Computed values

With HSE06@PBE, we obtain for the (11-20) facet of ordered Cd0.5Zn0.5Te (space group No. 160) (9.0 Å film) a calculated smallest direct gap of 2.202 eV.

With PBE+D3(BJ), we obtain for a neutral W vacancy (next to 6 Se) in WMoSe3Te (space group P3m1) (36-atom cell, from the pure elements) a formation energy of 4.81 eV.